The reaction ZrCl3* + F* + HCl(g) → ZrCl4* + HF(g) at a top Zr atom (originally bonded to 6 F) on amorphous ZrF₄ model (1.39 nm² supercell) was studied in rev-vdW-DF2//r2SCAN+rVV10 (remark: not checked against measurements; a state may be metastable; one site of one small amorphous model), where its ΔE_uptake of the ligand equals 0.67 eV. Within r2SCAN+rVV10, the reaction Zr(acac)3* + F* + Sn(acac)2(g) → Zr(acac)4* + SnF(acac)(g) at a top Zr atom (originally bonded to 6 F) on β-ZrF₄ (100) surface (1.54 nm² supercell) (remark: not checked against measurements; a state may be metastable; crowded by its periodic images) is found to have a ΔE_uptake of the ligand of 0.57 eV. Within HSE06-D3(BJ)//r2SCAN+rVV10, the reaction Sc* + F* + Ga(NMe2)3(g) → Sc(NMe2)* + GaF(NMe2)2(g) at a top Sc atom (originally bonded to 5 F) on fivefold site on the (100) surface of ScF₃ (1.62 nm² supercell) (remark: not checked against measurements; a state may be metastable) is found to have a ΔE_uptake of the ligand of 0.47 eV. The reaction GaI* + F* + SiI4(g) → GaI2* + SiFI3(g) at a top Ga atom (originally bonded to 5 F) on fivefold site on the (011̄2) surface of GaF₃ (2.01 nm² supercell) was studied in RPBE//r2SCAN+rVV10 (remark: not checked against measurements; a state may be metastable), where its ΔE_uptake of the ligand equals 0.08 eV. Within r2SCAN+rVV10, the reaction Hf(C2H5)* + F* + Zn(C2H5)2(g) → Hf(C2H5)2* + ZnF(C2H5)(g) at a top Hf atom (originally bonded to 6 F) on amorphous HfF4 (1.39 nm² cell) (remark: not checked against measurements; one site of one small amorphous model) is found to have a ΔE_uptake of the ligand of 1.02 eV. The reaction In* + F* + Hacac(g) → In(acac)* + HF(g) at a top In atom (originally bonded to 6 F) on InF₃ (011̄2) (1.17 nm² supercell) was studied in RPBE//r2SCAN+rVV10 (remark: not checked against measurements), where its ΔE_uptake of the ligand equals 0.37 eV. The reaction CoCl2(NH3)* + NH3(g) → CoCl2(NH3)2* at the added Co atom (originally bonded to 3 Co) on (0001) surface of cobalt with one adatom (1.31 nm² supercell) was studied in rev-vdW-DF2//r2SCAN+rVV10 (remark: not checked against measurements; a state may be metastable), where its ΔE_uptake of the ligand equals -0.93 eV. The reaction Y* + F* + Hhfac(g) → Y(hfac)* + HF(g) at a top Y atom (originally bonded to 3 O and 3 F) on fluorinated bixbyite Y₂O₃(111) with 3.1 F/nm² (1.94 nm² supercell) was studied in r2SCAN+rVV10 (remark: not checked against measurements; a state may be metastable), where its ΔE_uptake of the ligand equals 0.10 eV. Within HSE06-D3(BJ)//r2SCAN+rVV10, the reaction Ti(HCOO)* + HCOOH(g) → Ti(HCOO)2* + H* (on O) at a top Ti atom (originally bonded to 5 O) on bare anatase TiO₂(101) (1.55 nm² supercell) (remark: not checked against measurements; a state may be metastable) is found to have a ΔE_uptake of the ligand of -0.92 eV. The reaction InCl3* + DME(g) → InCl3(DME)* (DME = 1,2-dimethoxyethane) at a top In atom (originally bonded to 5 O) on bare bixbyite In2O3(111) (1.78 nm² cell) was studied in rev-vdW-DF2//r2SCAN+rVV10 (remark: not checked against measurements; a state may be metastable; the last uptake includes an O atom's return to its site), where its ΔE_uptake of the ligand equals -1.08 eV. Within RPBE//r2SCAN+rVV10, the reaction Al(acac)2* + F* + Hacac(g) → Al(acac)3* + HF(g) at a top Al atom (originally bonded to 2 O and 2 F) on amorphous Al2O3 with 7.2 F per nm² (1.11 nm² cell) (remark: not checked against measurements; a state may be metastable; crowded by its periodic images; one patch of a glass that a learned potential made; the surface is metastable, as it has a lower form) is found to have a ΔE_uptake of the ligand of 0.70 eV. Within rev-vdW-DF2//r2SCAN+rVV10, the reaction HfCl3* + F* + HCl(g) → HfCl4* + HF(g) at a top Hf atom (originally bonded to 5 F and 1 O) on amorphous HfO₂ surface with an F coverage of 6.7 nm⁻² (1.19 nm² supercell) (remark: not checked against measurements; a state may be metastable; one patch of a glass that a learned potential made; the surface is metastable, as it has a lower form) is found to have a ΔE_uptake of the ligand of 0.21 eV. The reaction Si* + CH3OH(g) → Si(OCH3)* + H* (on O) at a top Si atom (originally bonded to 4 O) on amorphous SiO₂ presenting 1.4 free OH per nm² (1.45 nm² supercell) was studied in ωB97M-V//r2SCAN+rVV10 (remark: not checked against measurements; one patch of a glass that a learned potential made; the site is in a strained three-membered ring; the surface is metastable, as it has a lower form), where its ΔE_uptake of the ligand equals -1.85 eV. Within r2SCAN+rVV10, the reaction Ga(OCH3)* + F* + CH3OH(g) → Ga(OCH3)2* + HF(g) at a top Ga atom (originally bonded to 3 F and 2 O) on fluorinated β-Ga2O3(010), with 11.6 F per nm² (1.37 nm² cell) (remark: not checked against measurements; the surface is metastable, as it has a lower form) is found to have a ΔE_uptake of the ligand of -0.07 eV. Within ωB97M-V//r2SCAN+rVV10, the reaction Al(C2H5)2* + F* + Zn(C2H5)2(g) → Al(C2H5)3* + ZnF(C2H5)(g) at a top Al atom (originally bonded to 5 F) on α-AlF3(01-12) at its fivefold site (1.92 nm² cell) (remark: not checked against measurements; a state may be metastable) is found to have a ΔE_uptake of the ligand of 1.29 eV. The reaction Ni(CO)* + CO(g) → Ni(CO)2* at a top Ni atom (originally bonded to 5 Cl) on NiCl₂ (101̄4) (1.44 nm² supercell) was studied in HSE06-D3(BJ)//r2SCAN+rVV10 (remark: not checked against measurements), where its ΔE_uptake of the ligand equals 0.32 eV. Within RPBE//r2SCAN+rVV10, the reaction Al(C2H5)2* + F* + C2H6(g) → Al(C2H5)3* + HF(g) at a top Al atom (originally bonded to 4 F and 2 O) on amorphous AlOF model (for a reconstructed variant of the surface, lateral cell area 1.39 nm²) (remark: not checked against measurements; a state may be metastable; one site of one small amorphous model) is found to have a ΔE_uptake of the ligand of 3.19 eV. The reaction Hf(hfac)2* + Hhfac(g) → Hf(hfac)3* + H* (on O) at a top Hf atom (originally bonded to 6 O) on clean (1̄11) facet of m-HfO₂ (1.31 nm² supercell) was studied in RPBE//r2SCAN+rVV10 (remark: not checked against measurements; a state may be metastable; crowded by its periodic images; the last uptake includes an O atom's return to its site), where its ΔE_uptake of the ligand equals 1.37 eV. Within HSE06-D3(BJ)//r2SCAN+rVV10, the reaction Sr(CH3)* + F* + CH4(g) → Sr(CH3)2* + HF(g) at a top Sr atom (originally bonded to 7 F) on SrF₂ (111) (1.29 nm² supercell) (remark: not checked against measurements) is found to have a ΔE_uptake of the ligand of 3.07 eV. The reaction PtCl2(NH3)* + NH3(g) → PtCl2(NH3)2* at the added Pt atom (originally bonded to 3 Pt) on (111) surface of platinum with one adatom (1.67 nm² supercell) was studied in RPBE//r2SCAN+rVV10 (remark: not checked against measurements; a state may be metastable; its electronic state is in doubt; r2SCAN+rVV10's magnetism here may be an artefact), where its ΔE_uptake of the ligand equals -0.19 eV. The reaction Mg(NMe2)* + F* + Ga(NMe2)3(g) → Mg(NMe2)2* + GaF(NMe2)2(g) at a top Mg atom (originally bonded to 5 F) on MgF₂ (110) (1.58 nm² supercell) was studied in HSE06-D3(BJ)//r2SCAN+rVV10 (remark: not checked against measurements; a state may be metastable), where its ΔE_uptake of the ligand equals 1.99 eV. Within RPBE//r2SCAN+rVV10, the reaction Cu* + Cl* + NH3(g) → Cu(NH2)* + HCl(g) at a top Cu atom (originally bonded to 3 Cl) on CuCl (110) (1.60 nm² supercell) (remark: not checked against measurements; the whole slab distorted, so it may not be the real surface) is found to have a ΔE_uptake of the ligand of 0.69 eV. The reaction Ca* + F* + Sn(acac)2(g) → Ca(acac)* + SnF(acac)(g) at a top Ca atom (originally bonded to 7 F) on CaF₂ (111) (1.52 nm² supercell) was studied in HSE06-D3(BJ)//r2SCAN+rVV10 (remark: not checked against measurements), where its ΔE_uptake of the ligand equals 0.10 eV. The reaction Si* + F* + Si(CH3)3(OCH3)(g) → Si(OCH3)* + SiF(CH3)3(g) at a top Si atom (originally bonded to 3 N and 1 F) on F/NH-terminated β-Si₃N₄(0001) (6.0 F/nm², 6.0 NH/nm²) (1.50 nm² supercell) was studied in rev-vdW-DF2//r2SCAN+rVV10 (remark: not checked against measurements), where its ΔE_uptake of the ligand equals -0.14 eV.